formula  symmetry  system  theory  result
zircon-type hafnium silicate  -  antisite Si on the Hf sublattice complexed with a B atom occupying a Si lattice site  HSE  transition level above valence band (0/-1) 1.52 eV; transition level below conduction band (0/-1) 5.72 eV; transition level above valence band (-1/-2) 5.83 eV; transition level below conduction band (-1/-2) 1.41 eV; transition level above valence band (-2/-3) 6.23 eV; transition level below conduction band (-2/-3) 1.01 eV
Mg0.65Zn0.35WO4  P2/c, monoclinic  random alloy  HSE  computed band gap with spin-orbit coupling 4.67 eV; computed least direct gap 4.74 eV; computed gap bowing 0.20 eV